DFT results

With SOGGA, we obtain for O on the N site (ON) in orthorhombic Cr₃CN (Cmcm) (1 in 6) a near-Fermi-level density of states (DOS, window half-width ≈ 0.4 eV) of 0.780 states/eV per atom.
With HSE06, we obtain for Cu on the Pt site (CuPt) in tetragonal HfRuPtSi₂ (I4̄m2) (1 in 5) a substitution energy of 1.95 eV.
Calculations on a neutral Se monovacancy (VSe) (site 1 of 6) in trigonal ordered HfS₀.₂₅Se₁.₅Te₀.₂₅ (P3m1) (36-atom cell, from the pure elements) with MS-PBEl (remark: doubtful: it includes the strain energy of another functional's geometry) yield a ΔEf of 3.18 eV.
With HSE06, we obtain for a (101̄1)-oriented rhombohedral Co₂AgSn₄ surface (R3̄m) (3.6 Å film) a workfunction of 4.17 eV.
With r²SCAN, we obtain for a (100)-oriented tetragonal SrAgIn₂Sn surface (I4mm) (4.6 Å film) a workfunction of 3.97 eV.
Calculations on cubic ScMnRh₂ (Fm3̄m) with r²SCAN yield a bulk modulus B of 158 GPa.
Calculations on neutral H at an interstitial site (Hᵢ) in antiperovskite Rb₃AuO (40-atom cell) with r²SCAN yield a maximum displacement of a host atom from its unrelaxed position of 0.798 Å.
With PBEsol, we obtain for the (001) surface of Fe5Co6Ga (Immm) (17.9 Å film) a γ_surf of 2.80 J/m^2.
Calculations on the (001) surface of YScN2 (I41/amd) (11.6 Å film) with r²SCAN yield an EA of 2.85 eV.
Calculations on MgAgSn (F-43m) with r²SCAN yield a near-Fermi-level density of states (DOS, window half-width ≈ 0.4 eV) of 0.328 states/eV per atom.
With optB88-vdW, we obtain for a neutral S monovacancy (VS) (site 4 of 6) in triclinic ordered Hf₀.₆Zr₀.₄S₁.₂Te₀.₈ (P1) (30-atom cell, from the pure elements) (remark: doubtful: it includes the strain energy of another functional's geometry) a ΔEf of 4.06 eV.
With HSE03+SOC, we obtain for hexagonal SrCaGe (P6̄2m) (remark: doubtful: the gap is so narrow that the bands may be crossed or inverted) a computed lowest direct bandgap of 0.109 eV.
Calculations on LaAu7Zn5 (C2) with r²SCAN yield a near-Fermi-level density of states (DOS, window half-width ≈ 0.4 eV) of 0.334 states/eV per atom.
Calculations on Ge substituting for Bi (next to 4 Bi and 4 La) in LaGaBi2 (P6/mmm) (1 in 24) with PBEsol (remark: doubtful) yield a substitution energy of 0.64 eV.
Calculations on trigonal Ru₇Co₅ (P3m1) with PBEsol (remark: not the ground state) yield a near-Fermi-level density of states (DOS, window half-width ≈ 0.4 eV) of 1.075 states/eV per atom, a near-EF spin polarization of -7.69 % and a largest atomic spin magnetic moment of 1.400 Bohr magnetons.
Calculations on a (112̄0)-oriented rhombohedral perovskite LaNiO₃ surface (8.1 Å film) with PET-OMat-S (machine-learned potential) yield a γ_surf of 0.96 J/m^2.
With r2SCAN+D3(BJ)-ATM, we obtain for a (110)-oriented monoclinic Zr₈N₃O₂ surface (C2/m) (5.5 Å film) a near-Fermi-level density of states (DOS, window half-width ≈ 0.2 eV) of 0.751 states/eV per atom.
With PBEsol, we obtain for a neutral C monovacancy (VC) (site 2 of 2) in orthorhombic Zr₄C₃O (Cmmm) (32-atom cell, from the pure elements) a ΔEf of 1.25 eV.
Calculations on the (110) surface of Pd3CuZn (Cmcm) (7.9 Å film) with HSE06 yield a computed VBM–CBM gap of 0.00 eV.
With HSE06, we obtain for Cd on the Hg site (CdHg) in rhombohedral HgCrF₆ (R3̄) (1 in 4) a computed energy gap between occupied and unoccupied states of 2.824 eV, a total magnetization of the cell of 8 Bohr magnetons and a largest atomic spin magnetic moment of 1.937 Bohr magnetons.
Calculations on Pb on the Sn site (PbSn) in cubic Na₁₀SrSn₁₂ (I4̄3m) (1 in 24) with r²SCAN yield a substitution energy of 0.03 eV.
Calculations on a neutral H interstitial in CsCl-type CaPd (Pm-3m) (32-atom cell, Ca-rich) with r2SCAN+SOC (remark: doubtful: it includes the strain energy of another functional's geometry) yield a ΔEf of -0.54 eV.
With PBEsol, we obtain for a neutral Ni monovacancy (VNi) in tetragonal Sc₅Ni₂Bi (I4/mcm) (32-atom cell) a near-Fermi-level density of states (DOS, window half-width ≈ 0.4 eV) of 1.159 states/eV per atom.
Calculations on a neutral Mo-on-Ti antisite (10-fold site) in Ti3WMo2B4 (Amm2) (30-atom cell, from the pure elements) with r2SCAN+SOC yield a ΔEf of 0.12 eV.